DFT results

## Co₂KS₂ (space group I4/mmm, #139)
PBEsol+SOC results
density of electronic states g(E) within roughly 0.2 eV on either side of the Fermi level: 0.943 states/eV per atom
maximum magnitude of the site-projected orbital moment: 0.054 μB